First-principles data

1. Ba6GaBiSb (space group P-6): rVV10 (remark: doubtful: it includes the strain energy of another functional's geometry) ΔE_mix vs. P-62m Ba6GaSb2 and P-62m Ba6GaBi2 0.325 meV atom⁻¹
2. ScSbSe2Te (space group Cm): DFT-LDA mh* (harmonic average over directions) 0.420 m0